At the DFT (r2SCAN) level, the Cr interstitial in zinc-blende ZnS in #216 (remark: a lower state may be missing) shows a Cr local moment for q = +1 (PAW sphere) of 3.62 Bohr magnetons and a Cr local moment for q = 0 (PAW sphere) of 3.27 Bohr magnetons.

According to DFT (r2SCAN), Cr on Al's site in Ga3AlP4 in P-43m (an ordered alloy) has a Cr local moment for q = -1 (PAW sphere) of 3.12 Bohr magnetons and a Cr local moment for q = -2 (PAW sphere) of 3.39 Bohr magnetons.